Calculated properties

r2SCAN molecular dynamics run on α-quartz SiO2(0001) with 9.7 geminal silanols per nm² after addition of 4.2 HCl per nm², recoil ejection of HCl from the surface, HCl given 0.381 eV along the outward surface normal as one unit, without covalent bonds to the substrate, H 0.93 Å beneath the top atom, 1.44 nm² cell, T = 0 K, one MD run (remark: may be off, as the trajectory didn't conserve energy well) finished: greatest force pulling the HCl back = 0.10 eV/Å, rise of the HCl at the greatest force = 1.34 Å, angle of its flight from the normal (as the HCl comes clear) = 31 degrees, kinetic energy of its lateral motion (as the HCl comes clear) = 0.02 eV, kinetic energy of its rotation and vibration (as the HCl comes clear) = 0.00 eV, kinetic energy of the slab (as the HCl comes clear) = 0.03 eV